[r2SCAN+rVV10] wurtzite ZnO alloyed with Ca at 25% of the cation sites, (0001) film at +3% biaxial strain, one quasi-random Zn36Ca12O48 cell: volume per cation site = 25.95 Å³, c/a axial ratio = 1.432, mean wurtzite internal parameter u = 0.4170, σ∥ (mean in-plane stress, tensile positive) = 4.1 GPa
[r2SCAN+rVV10] antipolar orthorhombic (Pbca) Hf0.5Zr0.5O2, clamped to the polar phase's (011) plane at 0% biaxial strain, in its own lowest orientation, one quasi-random Hf16Zr16O64 cell: volume per cation site = 33.35 Å³, σ∥ (mean in-plane stress, tensile positive) = 1.0 GPa